{"compound": "Pd segregant at the Σ3 (111)[1-10] STGB in bcc Mo", "system": "substituting on the most open Mo site, one solute atom per 0.69 nm²", "method": "r²SCAN", "remark": "this method missed its lab check", "segregation energy from substitutional solution in bulk molybdenum (negative when the solute is bound) [eV]": -1.33}